DFT results

Q: What does r²SCAN give for rhombohedral Li₈TaNb₇O₂₄ (space group R3)?
A: The bulk elastic modulus is 119 GPa.

Task: estimate the the bands' velocities (r²SCAN, with PBEsol's spin-orbit correction) result for Th2CN (space group R-3m) (spin-orbit: if heavy).
Answer: r²SCAN intraband plasma frequency with spin-orbit coupling correction, if any 4.95 eV

Task: estimate the r²SCAN result for rhombohedral Sc₂MgB₆ (space group R3̄m).
Answer: formation energy per atom -0.64 eV/atom

Task: estimate the r²SCAN+U result for tetragonal Ti₂GeO₆ (space group P4₂/mnm).
Answer: net spin moment 0.00 Bohr magnetons per atom

Task: estimate the r²SCAN+rVV10 result for K10Cd4Si4S17 (space group R3c).
Answer: bulk elastic modulus 24 GPa

Task: estimate the r²SCAN result for GdAgTi2O6 (space group Pmc21).
Answer: calculated E_gap 2.47 eV

Q: What does DD-r²SCANH with spin-orbit coupling give for HgBe3Te4 (space group C2)?
A: The calculated E_gap is 2.33 eV.

Task: estimate the HSE06 result for chalcopyrite lithium aluminum telluride.
Answer: calculated minimum direct band gap 3.08 eV and calculated band gap including spin-orbit coupling 2.84 eV

Task: estimate the r²SCAN+U result for triclinic Mn₁₅FeO₃₂(NO₂) (space group P1).
Answer: highest magnetic moment on any atom 3.89 Bohr magnetons, μ_0M 0.00 T and energy of the lowest non-ferromagnetic order relative to the ferromagnetic state -21 meV per magnetic atom

Task: estimate the r²SCAN result for tetragonal Ba₂ZnF₆ (space group I4/mmm).
Answer: bulk elastic modulus 67 GPa

Q: What does r²SCAN+rVV10 give for a (202̄1)-oriented hexagonal Ti₃Ru₃P₂S surface (space group P6̄)?
A: The surface energy per unit area is 2.00 J/m^2.

Q: What does r²SCAN give for a (101̄0)-oriented trigonal La₂WO₆ surface (space group P31c)?
A: The surface energy per unit area is 0.85 J/m^2.

Task: estimate the r²SCAN result for tetragonal Pb₄Ti₃GeO₁₂ (space group I4mm).
Answer: bulk elastic modulus 83 GPa

Task: estimate the Boltzmann equation in r²SCAN, with Be's mass set to 183.8 result for tetragonal Li₂BeSiO₄ (lithium beryllium silicate) (space group I4̄) (temperature: 300, mass of: Be, mass: 183.8).
Answer: κ_l,avg (300 K, BTE, r2SCAN, mass of one element modified) 17.94 W/m-K, r2SCAN Boltzmann-transport lattice thermal conductivity κ_l along the best-conducting direction at 300 K after mass substitution on one element 20.42 W/m-K, lattice thermal conductivity along the least conductive direction at 300 K (BTE, r2SCAN, one element's atomic mass modified) 16.70 W/m-K, κ_L,max/κ_L,min at 300 K (r²SCAN, BTE, mass of one element modified) 1.22, isotopically pure average lattice thermal conductivity at 300 K (r2SCAN, BTE, one element's mass changed) 18.10 W/m-K and mean fractional linewidth ⟨Γ/ω⟩ at T = 300 K from the phonon BTE (r2SCAN, one element assigned a different mass) 1.08 %

Q: What does r²SCAN give for rhombohedral LiNO₃ (lithium nitrate) (space group R3̄c)?
A: The ΔE (1st peak − 1st inflection point) is 0.4 eV.

Task: estimate the PBEsol result for a (001)-oriented tetragonal HfZrAl₆ surface (space group P4/mmm).
Answer: surface energy per unit area 1.90 J/m^2